Computed values

YInI6 [C2]
functional: r2SCAN+D3(BJ)
hole effective mass (harmonic mean over directions): 1.108 m₀

Cs$_{4}$Cu$_{3}$AgO$_{4}$ [Fmm2, #42]
functional: PBEsol
remark: doubtful
hole effective mass (harmonic mean over directions): 3.348 m₀

K$_{2}$MnHgCl$_{6}$ [P$\bar{1}$, #2]
functional: HISS
remark: not the ground state; doubtful
hole effective mass (harmonic mean over directions): 0.975 m₀

HgZn$_{2}$S$_{3}$ [P2$_{1}$, #4]
functional: LDA
hole effective mass (harmonic mean over directions): 0.259 m₀

Cs$_{3}$SbTe$_{3}$ [R3m, #160]
functional: WC
hole effective mass (harmonic mean over directions): 1.184 m₀

SrLiBiTe3 [P21/m]
functional: r2SCAN
hole effective mass (harmonic mean over directions): 0.658 m₀

ScAuSnS$_{2}$Se [Cmcm, #63]
functional: PBEsol
hole effective mass (harmonic mean over directions): 0.318 m₀

Al4NP3 [R3m]
functional: r2SCAN
hole effective mass (harmonic mean over directions): 0.407 m₀
polycrystalline shear modulus in the Voigt-Reuss-Hill approximation: 48.13 GPa
Young's modulus (Voigt–Reuss–Hill average): 124.8 GPa
single-crystal elastic constant C11: 159.2 GPa
single-crystal elastic constant C12: 76.05 GPa